An O atom (in O4Ru; bonded to Ru, and to Si of the surface; O-Ru 2.01 Å, O-surface Si 1.63 Å; one of 2 alike) of reacted RuO4 (inserted into a surface Si-Si bond) on bare Si(100), with buckled dimers (p(2×2)) (coverage 0.85 per nm²) was studied in HSE06 ΔSCF on r2SCAN+rVV10 geometries (remark: not checked against measurements; other products may be lower), where its O 1s XPS chemical shift referenced to the O atom bonded to Ru in the free RuO₄ molecule equals -5.11 eV. Within r2SCAN ΔSCF on HSE06 geometries, an O atom (bonded to 1 Si at 1.63 Å, 1 Hf at 2.08 Å and 1 Zr at 2.34 Å; 3.2 Å from the defect's centre; at the interface) at an O vacancy with added F (charge 0; spin moment 1 μB; 0.7 Å into the orthorhombic Hf0.5Zr0.5O2 from the interface) in a stack of orthorhombic Hf0.5Zr0.5O2(100) on amorphous SiO2 (remark: atoms' shifts narrowly missed their lab check; one small model of the interface; the alloy is an ordered stand-in; the mean of any spin-split line) is found to have an O 1s chemical shift relative to the same atom in the absence of the defect of -0.09 eV. The niobium–calcium complex (Nb_Hf–Ca_Hf) in monoclinic HfO₂ (space group P2₁/c, #14) (charge -1, atom: O with 1 Nb at 1.87 Å, 1 Hf at 2.10 Å and 1 Ca at 2.38 Å, 1.9 Å from the defect) was studied in PBEsol ΔSCF on r2SCAN geometries (remark: such values missed their lab check), where its O 1s XPS chemical shift vs. the equivalent site in the defect-free crystal equals -0.07 eV and its O 1s XPS chemical shift vs. the mean of all oxygen sites in the defect-free crystal equals -0.31 eV. An O atom (of a hydroxyl; neighbours Zn at 2.01 Å (which has 4 O), In at 2.16 Å (5 O); H at 0.966 Å; 0.97 Å from the defect) at interstitial H (charge -1; as a hydroxyl; nearest metals Zn at 2.7 Å, In at 2.7 Å, In at 3.1 Å, Zn at 3.2 Å and Ga at 3.3 Å) in a-InGaZnO (In:Ga:Zn = 1:4:1) was studied in LAK ΔSCF on r2SCAN geometries (remark: a learned potential made the glass; metals trap two of the electrons, and in HSE06 such forms are almost never as stable as charge +1; without the cell's charged background, about 0.2 eV higher per unit of positive charge), where its O 1s core-level shift (CLS) from the mean O binding energy in the pristine film equals 0.68 eV. The zirconium–indium complex (Zr_Ga–In_Ga) in β-Ga₂O₃ (space group C2/m, #12) (charge +1, on the Ga site with 6 O at 1.94 to 2.07 Å, atom: O with 2 Ga at 1.88 to 2.12 Å, 1 Zr at 2.13 Å and 1 In at 2.23 Å, 2.1 Å from the defect) was studied in HSE06 ΔSCF on r2SCAN geometries (remark: such values missed their lab check), where its O 1s XPS chemical shift vs. the equivalent site in the defect-free crystal equals 0.40 eV and its O 1s XPS chemical shift vs. the mean of all oxygen sites in the defect-free crystal equals 0.50 eV. The vacancy–yttrium complex (V_O–Y_La) in hexagonal La₂O₃ (space group P3̄m1, #164) (charge -2, on the O site with 6 La at 2.73 Å, atom: O with 1 Y at 2.35 Å and 3 La at 2.36 to 2.50 Å, 2.3 Å from the defect) was studied in HSE06 ΔSCF on r2SCAN geometries (remark: such values missed their lab check), where its O 1s XPS chemical shift vs. the equivalent site in the defect-free crystal equals -0.40 eV and its O 1s XPS chemical shift vs. the mean of all oxygen sites in the defect-free crystal equals -0.26 eV. Within HSE06 ΔSCF on r2SCAN geometries, the oxygen–oxygen complex (O_N–O_N) in h-BN (at the measured lattice, charge 0, atom: O with 2 B at 1.36 to 1.40 Å, part of the defect) (remark: such values missed their lab check) is found to have an O 1s core-level shift with respect to O_N in the +1 charge state of -4.27 eV. An O atom (bonded to 1 Si at 1.57 Å and 1 Hf at 1.96 Å with an angle of 158°; 4.3 Å from the defect's centre; 0.8 Å into the amorphous SiO2 from the interface) at interstitial H (charge -1; 0.5 Å into the amorphous SiO2 from the interface) in a stack of monoclinic HfO2(001) on amorphous SiO2 was studied in PBEsol ΔSCF on HSE06 geometries (remark: atoms' shifts narrowly missed their lab check; one small model of the interface), where its O 1s chemical shift relative to the same atom in the absence of the defect equals -0.24 eV, its initial-state O 1s binding energy shift relative to the same atom in the defect-free structure equals -0.25 eV and its final-state contribution to the O 1s core-level shift relative to the same atom without the defect equals 0.01 eV.